Within PET-MAD-S 1.6 (machine-learned potential), zinc(II) oxide (ZnO) in F-43m, no. 216 (+2.25% shear strain between [110] and [001]) is found to have a total energy per atom referenced to zero strain of 1.351 meV per atom and a shear stress of 1.574 GPa.

Within LDA, AlGaScN3 in P3m1, no. 156 (+3.6% shear strain between [0001] and [11-20]) is found to have a total energy per atom referenced to zero strain of 4.909 meV per atom and a shear stress of 4.583 GPa.

8H-ZnS in P63mc (-2.4% biaxial strain in the (11-20) plane) was studied in MACE-MPA-0 (machine-learned potential), where its total energy per atom referenced to zero strain equals 8.884 meV per atom and its mean in-plane normal stress in the tension-positive convention equals -2.920 GPa.

Within MACE-MPA-0 (machine-learned potential), iron monoboride (FeB) in P-6m2, no. 187 (+0.75% uniaxial strain along [1-100]) is found to have a total energy per atom referenced to zero strain of 0.380 meV per atom and a uniaxial stress σ (positive in tension) of 1.913 GPa.

Within r2SCAN+D3(BJ), Mo2WS2Se2Te2 in P3m1, no. 156 (-2% biaxial strain in the (0001) plane) is found to have a total energy per atom referenced to zero strain of 12.55 meV per atom and a mean in-plane normal stress in the tension-positive convention of -4.801 GPa.

Within CHGNet 0.3.0 (machine-learned potential), Ni12Fe3Mn in P4/mmm, no. 123 (+0.5% uniaxial strain along [110]) is found to have a total energy per atom referenced to zero strain of 0.101 meV per atom and a uniaxial stress σ (positive in tension) of 0.555 GPa.

Cu5Ir in R32, no. 155 (-2.25% biaxial strain in the (10-10) plane, other dimensions held) was studied in PET-MAD-S 1.6 (machine-learned potential), where its total energy per atom referenced to zero strain equals 15.80 meV per atom and its mean in-plane normal stress in the tension-positive convention equals -9.843 GPa.

TiWAl6 in C2/m (+1% uniaxial strain along [100], other dimensions held) was studied in EAM (force field) (remark: doubtful: it relaxed to a cell whose proportions differ from the given one's by over 8%), where its total energy per atom referenced to zero strain equals 0.536 meV per atom and its uniaxial stress σ (positive in tension) equals 0.979 GPa.